First-principles data

YAg$_{9}$Bi$_{2}$ in C2/m, neutral antisite Y on the Ag sublattice (YAg) (site 1 of 3), supercell size: 36 atoms, reference: pure elements by r²SCAN → E$_{f}$ -1.03 eV
In$_{3}$AlAs$_{2}$Sb$_{2}$ in Amm2, Hg at the In position (HgIn) (site 2 of 2), substituted fraction x = 1/12 by HSE06 → computed electronic gap between occupied and empty levels 0.000 eV
Ca$_{2}$Cu$_{7}$Al$_{3}$ in P2/m by HSE06 → D(E) averaged from about 0.4 eV below to about 0.4 eV above E$_{F}$ 0.353 states/eV per atom
Mg$_{2}$IrZn$_{2}$ in C2/c, (001) face, 6.6 Å thick layer by GGA-PBEsol → workfunction 3.64 eV